First-principles data

formula  space group  measured  theory  critical temperature within the anisotropic Migdal–Eliashberg formalism [K]
ZrTc2Sn  Fm-3m  -  anisotropic Eliashberg theory in PBEsol  2.1
Cu3Au-type PdAu3  -  -  anisotropic Eliashberg theory in PBEsol  0.0
ScIr2Zn  Fm-3m  -  anisotropic Eliashberg theory in PBEsol  0.0
C14 ScRu2  -  superconducting temperature = 1.67 K (C14)  anisotropic Eliashberg theory in PBEsol  7.6
Li4Ba3Bi4  Immm  -  anisotropic Eliashberg theory in PBEsol  0.0
Pb4AsSe3  R-3m  -  anisotropic Eliashberg theory in PBEsol  3.7
ZrSi2-type HfSi2  -  -  anisotropic Eliashberg theory in PBEsol  0.0
PdBeAs  F-43m  -  anisotropic Eliashberg theory in PBEsol  7.2
Hf4MoPd  P4/mmm  -  anisotropic Eliashberg theory in PBEsol  7.9
LiLuHg2  Fm-3m  -  anisotropic Eliashberg theory in PBEsol  1.9
ordered Ba0.5Sr0.5AuSb  P-6m2  -  anisotropic Eliashberg theory in PBEsol  0.0
LaIrGe  I41md  superconducting temperature = 1.64 K (tI12 (LaPtSi))  anisotropic Eliashberg theory in PBEsol  2.7
Mg2Cu3Zn  R-3m  -  anisotropic Eliashberg theory in PBEsol  0.0
ZrCuGeAs  P4/nmm  -  anisotropic Eliashberg theory in PBEsol  0.0
Sc2TiN3  P-3m1  -  anisotropic Eliashberg theory in PBEsol  0.2
In2Pb4Sn  I4/mmm  -  anisotropic Eliashberg theory in PBEsol  5.2
Zr2PI2  P-3m1  -  anisotropic Eliashberg theory in PBEsol  0.0
Ta3AlC2 MAX phase  -  -  anisotropic Eliashberg theory in PBEsol  0.0
MgCu2-type BaPt2  -  -  anisotropic Eliashberg theory in PBEsol  0.2
ordered Ba0.5Sr0.25Ca0.25  Fm-3m  -  anisotropic Eliashberg theory in PBEsol  0.0
L12 La3In  Pm-3m  superconducting temperature = 10.4 K (maximum reported value)  anisotropic Eliashberg theory in PBEsol  11.0
HfTiGaC  P-3m1  -  anisotropic Eliashberg theory in PBEsol  0.0
Lu2RuZn  P4/mmm  -  anisotropic Eliashberg theory in PBEsol  0.2
cubic Laves phase LuAl2  Fd-3m  superconducting temperature = 1.02 K (C15 (Cu2Mg type))  anisotropic Eliashberg theory in PBEsol  0.2